Task: estimate the r²SCAN+rVV10 result for C22H24O16Pr2 (#2).
Answer: electrons per atom (filled shells, Pr 5d) 1.1, band centre from the valence band top (filled shells, Pr 5d) -3.73 eV, electrons per atom (filled shells, H 1s) 0.6, band centre from the valence band top (filled shells, H 1s) -5.31 eV, electrons per atom (filled shells, C 2p) 2.6 and band centre from the valence band top (filled shells, C 2p) -4.48 eV

Q: What does r2SCAN give for SrCa2PdN (P4/mmm)?
A: The plasma frequency is 3.52 eV, the rms Fermi velocity is 5.17 ×10⁵ m/s, the resistivity times mean free path is 22.1 ×10⁻¹⁶ Ω m², the lowest plasma frequency is 3.47 eV, the highest plasma frequency is 3.62 eV and the resistivity times mean free path along best axis is 21.6 ×10⁻¹⁶ Ω m².

Q: What does r2SCAN give for KY2OsO6 (#14)?
A: The energy above hull is 127 meV/atom, the cohesive energy is 5.97 eV/atom, the density is 5.99 g/cm³ and the formation energy with spin-orbit coupling is -2.550 eV/atom.

Task: estimate the r2SCAN result for RhCuAl2 (#123).
Answer: mean Bader basin volume (Rh) 23.7 Å³, mean Bader basin volume (Cu) 16.4 Å³ and mean Bader basin volume (Al) 6.2 Å³

Task: estimate the r2SCAN result for Ca2Ni7ZnAs3 (#119).
Answer: magnetisation 0.028 T and spin polarisation at Fermi level -16 %

Q: What does r²SCAN+rVV10 give for BaAsS2 (#14)?
A: The elastic constant (C44) is 19.2 GPa, the elastic constant (C55) is 15.4 GPa, the elastic constant (C66) is 16.5 GPa, the elastic constant (C15) is 7.2 GPa, the elastic constant (C25) is 0.3 GPa and the elastic constant (C35) is -5.0 GPa.

Task: estimate the r2SCAN result for Ca2MgAu9Zn2 (#21).
Answer: states at the Fermi level 0.24 per eV per atom

Task: estimate the HSE06 result for NaCaAlCl6 (P312).
Answer: computed band gap 5.9 eV